Calculated properties

Formula	Space group	System	Method	Total magnetic moment per atom [Bohr magnetons per atom]
cubic SnAgCoMn	F-43m	-1.6% axial strain in the [111] direction	DFT-PBEsol	1.05